aqueous conversion of [Pb(HPO4)(H2O)4] (roughly square pyramidal, singlet, ligand bound by 1 phosphoryl O, protonated at phosphoryl O) to [Pb(HPO4)(H2O)3] (pyramidal, with the ion at the apex, singlet, ligand bound by 1 phosphoryl O, protonated at phosphoryl O), balanced by liquid water; ligand, in any protonation state: phosphate by PBE0-D3(BJ)/SMD//B3LYP-D4 with no outer waters (remark: not checked against measurements) -> standard Gibbs energy change at 25 °C -11.7 kJ/mol
the aqueous conversion of [Co(C4H5O6)(H2O)4]²⁺ (octahedral, singlet, ligand bound by 1 alcohol OH and 1 carboxyl O, protonated at alcohol O, carboxyl O and coordinated alcohol O) to [Co(C4H5O6)(H2O)5]²⁺ (octahedral, quintet, ligand bound by 1 carboxyl O, protonated at alcohol O and carboxyl O ×2), balanced by liquid water; ligand, in any protonation state: L-tartrate by ωB97M-V/SMD//B3LYP-D4 with no outer waters (remark: not checked against measurements) -> standard Gibbs energy change at 25 °C 26.9 kJ/mol
bare Rh(111), C atom (bonded to H, 2 C and Ru, and to Rh of the surface) of intact adsorbed Ru(EtCp)2, coverage 1.01 per nm² by PBEsol ΔSCF on r2SCAN+rVV10 geometries (remark: not checked against measurements; partly dissociated, with a bond stretched by over 18%) -> core-level C 1s binding-energy shift (relative to C bonded to H, 2 C and Ru in gaseous Ru(EtCp)2, 1.43, 1.43 and 2.18 Å from its heavy neighbours, after adding the adsorbate-free surface's work function) -0.39 eV
β-Ga₂O₃ in C2/m, #12, nearest-neighbor Li_Ga–Sn_Ga pair, global-minimum configuration found for each charge state by HSE06 hybrid DFT (remark: the supercell may bias an open shell's anisotropy; not checked against measurements) -> slope of the formation energy with tensile biaxial strain in the (001) plane (charge 0) -131 meV/%, slope of the formation energy with tensile strain under uniaxial stress along [100] (charge 0) -35 meV/%
amorphous indium gallium zinc oxide with an atomic ratio of In:Ga:Zn = 2:1:1, O atom (bonded to 1 In, 1 Ga and 1 Zn; to 1 In, 1 Ga and 2 Zn without the defect; 2.63 Å from the defect) at an O vacancy (charge +2; the missing O was bonded to 3 In and 1 Zn; nearest metals In at 2.2 Å, In at 2.4 Å, In at 2.4 Å, Zn at 2.9 Å and Ga at 3.5 Å) by r2SCAN meta-GGA (remark: such values missed their lab check; a learned potential made the glass; includes a lasting rearrangement of the glass) -> quadrupole coupling C_Q of ¹⁷O 5.21 MHz, field-gradient asymmetry η 0.06
amorphous ternary oxide containing indium and gallium in a mole ratio of 1 to 5, O atom (bonded to 3 Ga; 3.52 Å from the defect) at an O vacancy (charge +2; the missing O was bonded to 2 Ga; nearest metals Ga at 2.7 Å, Ga at 2.7 Å, Ga at 2.9 Å, Ga at 2.9 Å and Ga at 3.4 Å) by LAK on r2SCAN geometries (remark: such values missed their lab check; a learned potential made the glass; includes a lasting rearrangement of the glass) -> quadrupole coupling C_Q of ¹⁷O 4.63 MHz
amorphous ternary oxide containing gallium and zinc in a mole ratio of 2 to 1, O atom (bonded to 1 Ga and 3 Zn; 3.45 Å from the defect) at an O vacancy with one H 3.0 Å away (charge -1; as H on metal; the missing O was bonded to 2 Ga and 2 Zn; the metals nearest to the vacant site are Ga at 1.1 Å, Ga at 1.7 Å, Zn at 2.5 Å, Ga at 3.2 Å and Zn at 3.4 Å) by HSE06 on r2SCAN geometries (remark: such values missed their lab check; a learned potential made the glass; metals trap two of the electrons; includes a lasting rearrangement of the glass; the sign means little, as η is near 1) -> quadrupole coupling C_Q of ¹⁷O 3.79 MHz
adsorbed Au monomer on fully Cl-capped Si(111) (one Cl per topmost Si) by HSE06+D3(BJ)//r2SCAN+rVV10 (remark: the same calculation in r2SCAN+rVV10 missed its lab check on metal adatoms; the adatom is metastable, as it's lower once it enters or rearranges the surface; may depend on the cell and k-mesh) -> adsorption energy from the free atom (negative if bound) -0.636 eV
SiH₂I₂* → SiH₂I* + I* on δ-Ni₂Si(100) (b < a < c), Ni-terminated, 13.4 Si nm⁻² precoverage, surface cell area 1.05 nm² by optB88-vdW//rev-vdW-DF2 (remark: the same calculation in rev-vdW-DF2 missed its lab check on clean surfaces' barriers; the surface itself rearranges; the saddle is mainly another motion than the bond's breaking) -> activation barrier from the adsorbed reactant 0.34 eV, reverse activation barrier from the separately adsorbed products 1.82 eV, energy of the transition state relative to the gas-phase reactant -0.39 eV
zircon (ZrSiO₄), nearest-neighbor F_O–Hᵢ pair, charge 0, atom: F with 1 Si at 2.12 Å, 2 Zr at 2.19 to 2.25 Å and 7 O at 2.37 to 2.74 Å, part of the defect by r2SCAN ΔSCF (remark: such values missed their lab check, which had only other elements) -> core-level F 1s binding-energy shift (relative to F on O's site at charge +1) -3.14 eV, initial-state part of the F 1s shift (relative to F on O's site at charge +1) -2.56 eV, final-state (screening) part of the F 1s shift (relative to F on O's site at charge +1) -0.58 eV
CNH₂–H bond-breaking step CHNH₂* → CNH₂* + H* on Al-terminated D023-ZrAl₃(110) by rev-vdW-DF2 (remark: this method missed its lab check) -> activation barrier from the adsorbed reactant 0.87 eV
monoclinic HfO₂, nearest-neighbor Sr_Hf–Hᵢ pair, charge 0, spin 1/2, about C1 symmetry, nucleus: O with 2 Hf at 2.03 to 2.10 Å, 1 O at 2.08 Å and 1 Sr at 2.36 Å, with the most spin by r2SCAN on HSE06 geometries (remark: this charge is never the stable one) -> quadrupole coupling eQVzz/h of ¹⁷O -8.33 MHz, net spin on the atom (in its Voronoi cell) 0.529 electrons